formula, space group, case, experiment, theory, remark, result
TaSn3SSe7, P3m1, -, -, r²SCAN+SOC, -, density of states within about 0.4 eV of the Fermi level 0.197 states/eV per atom
plattnerite (PbO2), -, "(100) face, 5.0 Å thick", -, HSE06, -, computed smallest direct gap 1.872 eV
PuIn, P4/mmm, "(110) face, 6.6 Å thick", -, PBEsol, -, net moment 2.87 μB per atom
Ca3Pt2In3, P31m, -, -, r²SCAN+rVV10+SOC, -, density of states within about 0.4 eV of the Fermi level 0.524 states/eV per atom
AgAl, P63/m, -, -, PBEsol, doubtful, density of states within about 0.4 eV of the Fermi level 0.201 states/eV per atom
Ir3Si2, P-3m1, -, "Ir3Si2 (hexagonal, P63/mmc): density 15.22 g/cm³", r2SCAN, -, lattice constant a 3.979 Å; lattice constant c 5.145 Å; density 14.90 g/cm³; mean distance to the nearest neighbour 2.411 Å; shortest distance between two atoms 2.382 Å
ScTa2Ga4, I4/mmm, -, -, MACE-MPA-0 (machine-learned potential), -, bulk modulus 123 GPa
Mg5Ag4Cu, P4/mmm, "In substituting for Ag (8-fold site), 1 in 16", -, PBEsol, doubtful, substitution energy 0.42 eV
NpOSe, P4/nmm, -, -, PBEsol, -, energy of formation -2.10 eV per atom
Ba2AuO4, I4/mmm, "(001) face, 6.4 Å thick", -, HSE12s, doubtful: it includes the strain energy of another functional's geometry, surface energy 0.52 J/m²
TiIrGe, P-6m2, "(11-20) surface, 10.6 Å film", -, r2SCAN, -, mean distance to the nearest neighbour 2.540 Å; distance between the film's outermost nuclei 9.036 Å; shortest distance between two atoms 2.412 Å
Hf2NbVN4, Cm, -, -, r²SCAN+rVV10, -, volume 10.8 Å³ per atom
NbRuIr2, P4/mmm, "Ni substituting for Ir, 1 of 16 replaced", -, PBEsol, -, density of states within about 0.4 eV of the Fermi level 0.688 states/eV per atom
Ca2AgInSe4, I-42m, -, -, r2SCAN, -, mean electron mass 0.23 electron masses
Ni3CuSn3, Cm, "(010) face, 6.1 Å thick", -, r2SCAN, -, surface energy 1.08 J/m²
NbMoS2Se2, P-6m2, "W substituting for Mo, 1 of 4 replaced", -, GFN1-xTB (tight binding), doubtful: it relaxed to a cell whose proportions differ from the given one's by over 8%, density of states within about 0.4 eV of the Fermi level 0.654 states/eV per atom
NbRu3, P63/mmc, -, -, HSEsol, -, density of states within about 0.2 eV of the Fermi level 0.901 states/eV per atom
LaAuS2, Pmma, "neutral S self-interstitial, 32-atom supercell, elemental reference states", -, HSE06, doubtful: it includes the strain energy of another functional's geometry, defect formation energy 0.74 eV
rhombohedral perovskite LaGaO3, -, "Cr substituting for Ga, 1 of 8 replaced", -, HSE06, -, lattice constant a 5.526 Å; lattice constant c 13.31 Å; mean distance from the doped site to its 6 nearest neighbours 1.975 Å; change in volume per atom -0.080 %
K2InBiBr6, R3, -, -, optB88-vdW, -, computed widest gap near the Fermi level 1.898 eV; computed gap between filled and empty levels 1.898 eV
Lu2V3O8, C2/m, -, -, PBEsol+DMFT, -, largest lasting moment of a d shell in the paramagnet 1.901 μB; largest instantaneous moment of a d shell 2.160 μB
PtPd2Ni5, Pmm2, "neutral antisite Pd on the Pt sublattice, 32 atoms per supercell", -, r2SCAN, -, largest spin moment on one atom 0.923 μB
V3PdCu, I4mm, -, -, HSE06, doubtful: it includes the strain energy of another functional's geometry, energy of formation -0.14 eV per atom
Sc3Pt2Al, Immm, -, -, r2SCAN, -, energy of formation -1.11 eV per atom